{"compound": "rhombohedral InCdPSe", "space_group": "#160", "system": "missing Cd atom, defect formation energy minimized over growth conditions", "method": "r2SCAN+rVV10 with HSE06 band edges", "remark": "further charges may be stable", "formation energy with Fermi level in mid gap [eV]": 1.98}
{"compound": "Gd3Bi0.25Sb0.75O3", "space_group": "#12", "system": "random mixed crystal", "method": "r2SCAN meta-GGA", "formation energy [eV/atom]": -3.0}
{"compound": "rhombohedral Al3O3N", "space_group": "#166", "system": "C-for-O substitution", "method": "r2SCAN with HSE06 band edges", "remark": "further charges may be stable", "transition level above valence band (+1/0) [eV]": 2.38, "transition level below conduction band (+1/0) [eV]": 3.48, "transition level above valence band (0/-1) [eV]": 2.42, "transition level below conduction band (0/-1) [eV]": 3.44, "transition level above valence band (-1/-2) [eV]": 4.07, "transition level below conduction band (-1/-2) [eV]": 1.78}
{"compound": "monoclinic SnCoSe3", "space_group": "#11", "method": "r2SCAN+rVV10", "exfoliation energy [meV/Å²]": 21.7, "exfoliation energy [meV/atom]": 52, "layer states at Fermi level [per eV per atom]": 0.32, "layer work function [eV]": 5.37, "layer thickness between outermost nuclei [Å]": 6.11}
{"compound": "orthorhombic Be2PN3", "space_group": "#36", "system": "O-for-N substitution, 8b position, fractional coordinates 0.16, 0.17, 0.38, optimal growth conditions for forming the defect", "method": "r2SCAN with HSE06 band edges", "remark": "further charges may be stable", "formation energy with Fermi level in mid gap [eV]": 1.21}
{"compound": "hexagonal AlTa3C2", "space_group": "#194", "system": "(10-11) surface, C termination above Ta and AlC and, on the other side, C termination above AlC", "method": "r2SCAN meta-GGA", "mean surface energy [J/m²]": 2.92, "mean tensile surface stress averaged over directions [N/m]": 1.5}
{"compound": "HfSiO4 (hafnium orthosilicate)", "system": "diffusion of interstitial C, zircon-type, 2- charge state", "method": "RPA+ on HSE06's orbitals", "remark": "this method missed its lab check", "migration barrier (along [1 0 0]) [eV]": 1.12}
{"compound": "tetragonal SrBa3F8", "space_group": "#139", "system": "(112) surface, F termination above 3 F", "method": "r2SCAN meta-GGA", "filled surface states above valence top [eV]": 0.25, "tensile surface stress averaged over directions [N/m]": 0.9}